{"formula": "ordered Ta7Te3.5Se9.5", "sg": "R3", "xc": "DFT-r2SCAN", "bulk modulus [GPa]": 53}
{"formula": "ordered Zr3Ge0.5Si0.5", "sg": "P-4", "case": "(210) surface plane", "xc": "DFT-r2SCAN", "work function [eV]": 3.64}
{"formula": "ThCo2Be3Al6", "sg": "P6/mmm", "xc": "DFT-r2SCAN", "shear modulus [GPa]": 65, "Young's modulus [GPa]": 164}
{"formula": "Sr5Si2N6", "sg": "C2/c", "case": "(11-1) surface plane", "xc": "DFT-r2SCAN", "ionization potential [eV]": 2.06}
{"formula": "TcV2", "sg": "Cmmm", "xc": "DFT-r2SCAN", "volume [Å³/atom]": 13.4}
{"formula": "Y6Al2N", "sg": "Fm-3m", "xc": "DFT-r2SCAN", "density [g/cm³]": 4.50, "energy above competing phases [meV/atom]": 76, "cohesive energy [eV/atom]": 4.70, "states at Fermi level [per eV per atom]": 0.84}
{"formula": "tetragonal InLiO2", "xc": "DFT-r2SCAN", "density [g/cm³]": 5.86, "energy above competing phases [meV/atom]": -42, "cohesive energy [eV/atom]": 4.36}
{"formula": "cubic SnBaO3", "sg": "Pm-3m", "case": "(110) surface plane", "xc": "DFT-r2SCAN", "surface energy [J/m2]": 1.44}